Computed values

1. orthorhombic CaMg3CuSe5 (Imm2): LDA (remark: doubtful: it includes the strain energy of another functional's geometry) energy relative to the composition-weighted average of Mg4CuSe5 and Ca4CuSe5 in their Immm forms 12.77 meV per atom